Simulation summary

At the PBEsol on HSE06 geometries level, Ru_i in wurtzite GaN (P6_3mc) (charge +1, spin 1/2, about Cs symmetry, nucleus: N with 4 Ga at 1.92 to 2.03 Å and 1 Ru at 2.50 Å, 2.5 Å from the atom with the most spin) (remark: this charge is never the stable one) shows a ¹⁴N isotropic hyperfine coupling constant of 72.0 MHz, a dipolar hyperfine coupling T of ¹⁴N (A∥ = A_iso + 2T) of 5.68 MHz and a spin-up minus spin-down electron count in the atom's Voronoi cell of 0.135 electrons. According to DFT (r2SCAN), an O atom (bonded to 1 In and 3 Zn; 3.89 Å from the defect) at interstitial H (charge -1; as H on metal; nearest metals Zn at 1.7 Å, Zn at 1.7 Å, Zn at 2.9 Å, Zn at 3.1 Å and Zn at 3.2 Å) in amorphous InZnO_x (In/Zn = 1/5) (remark: such values missed their lab check; a learned potential made the glass; usually not the lowest form at this charge) has a ¹⁷O QCC (C_Q) of 2.41 MHz and an EFG tensor asymmetry of 0.72. According to DFT (r2SCAN), a nearest-neighbor F_O–N_O pair in cubic Sc2O3 (Ia-3) (charge 0) (remark: such values missed their lab check) has an initial-state O 1s BE shift vs. pristine bulk (one atom, 2.6 Å from defect center) of 0.04 eV, an initial-state O 1s BE shift vs. pristine bulk (one atom, 2.7 Å from defect center) of 0.05 eV, an initial-state O 1s BE shift vs. pristine bulk (one atom, 2.8 Å from defect center) of 0.04 eV, an initial-state O 1s BE shift vs. pristine bulk (one atom, 2.9 Å from defect center) of -0.08 eV, an initial-state O 1s BE shift vs. pristine bulk (one atom, 3.2 Å from defect center) of 0.04 eV and an initial-state O 1s BE shift vs. pristine bulk (one atom, 3.4 Å from defect center) of 0.04 eV. At the DFT (r2SCAN) level, an O atom (bonded to 2 Ga and 1 Zn; 3.10 Å from the defect) at an O vacancy holding one H (charge +1; as H on metal; the missing O was bonded to 1 Ga and 2 Zn; nearest metals Zn at 1.6 Å, Zn at 1.9 Å, Ga at 2.8 Å, Ga at 3.2 Å and Ga at 3.4 Å) in amorphous Ga-Zn oxide (Ga:Zn = 1:1) (remark: not checked against measurements; a learned potential made the glass; includes a lasting rearrangement of the glass; without the cell's charged background, about 0.2 eV higher per unit of positive charge; with the core hole its sign may differ) shows an O 1s XPS binding energy shift (initial-state approximation) referenced to the mean of all O sites in the defect-free film of 0.00 eV and an O 1s BE shift (initial state only, same atom, defective minus pristine) of -0.10 eV. At the r2SCAN with HSE06 band edges level, N_O in zircon-type HfSiO4 (with the pure elements as reservoirs) (remark: not checked against measurements) shows a defect formation energy E^f for a mid-gap Fermi level of 4.33 eV and a favored charge state for the Fermi level at the gap center of -1 e. According to rev-vdW-DF2, SiOC(CF3)(CHC(CF3)(O)) adsorbed on the Rh (100) facet has a longest C-F bond length in the adsorbate of 1.38 Å. At the PBE0-D3(BJ)//ωB97X-D3(BJ) level, the reactant complex of the gas-phase protolysis MoCp2Cl2 + HCOOH → Mo(HCOO)Cp2Cl + HCl (singlet) (remark: not checked against measurements) shows a relative enthalpy ΔH at 298 K (isolated reactants taken as zero) of -54.1 kJ mol⁻¹. According to hybrid DFT (HSE06), Re on Ga's site in zinc-blende GaP (F-43m) (net spin 1 μB at charge +1 and 0 μB at charge 0) has a generalised configuration coordinate offset ΔQ between the +1 and 0 charge states of 0.99 amu^½ Å and a largest atomic displacement between the +1 and 0 charge states of 0.04 Å. According to rev-vdW-DF2, the reaction Zr(CH3O)(MeCp)2(CH3)* → Zr(CH3O)(MeCp)2(CH2)* + H* on Al-terminated D023-ZrAl3(110) has a C–H distance in the transition state, breaking bond of 1.53 Å, a transition-state imaginary-mode wavenumber with immobile slab atoms, sign dropped of 1155 cm-1, a net Bader charge of the adsorbate at the transition state of -1.19 e and a ZPE correction to the forward barrier of -0.15 eV. At the PBEsol on r2SCAN geometries level, interstitially incorporated Au in amorphous InGaZnO4 (charge +1, mean over cells) (remark: not checked against measurements; a learned potential made the glass) shows an Em (10 Å, from lowest-energy site) of 2.35 eV. At the RPBE//rev-vdW-DF2 level, the elementary step SiH3CH3* → SiH2CH3* + H* on CoSi(100) (Co/Si termination, Cl precoverage 8.5 nm⁻²) (1.17 nm² cell) (remark: the surface itself rearranges; the reactant is unbound in this method, so this means little) shows an activation energy (Ea) relative to the adsorbed reactant state of 1.87 eV. At the r2SCAN+rVV10 level, the reaction La-O + NH3 → La-NH2 + H-O of one molecule with one La-O bond in glassy La2Si2O7 (at one 2.68 Å bond picked as typical, with the attacked La bonded to 7 O, and the leaving O to 1 Si and 3 La at angles of 88°, 102° and 105° to the bond, before the molecule comes) (remark: a learned potential made the glass) shows a Bader charge on La at the site of attack of 2.19 e and a Bader charge q(O) of the leaving atom of -1.54 e.